First-principles data

| Formula | Space group | Method | Result |
|---|---|---|---|
| Ba2BiAt | P6_3/mmc | r²SCAN+rVV10 | ρ 6.01 g/cc; signed distance to the hull of all other phases (positive above) 12 meV atom⁻¹ |
| Th6MgZnC2 | Fm-3m | r2SCAN | ρ 9.52 g/cc; signed distance to the hull of all other phases (positive above) 65 meV atom⁻¹; crystal binding energy relative to isolated atoms 5.57 eV atom⁻¹; density of states at the Fermi level 0.66 per eV per atom |
| RhSbO4 | P-42_1m | r2SCAN | ΔHf -1.30 eV atom⁻¹ |
| Ba4Ac2GeTe5 | P-3m1 | r²SCAN+rVV10 | ρ 5.84 g/cc; signed distance to the hull of all other phases (positive above) 15 meV atom⁻¹; crystal binding energy relative to isolated atoms 4.64 eV atom⁻¹ |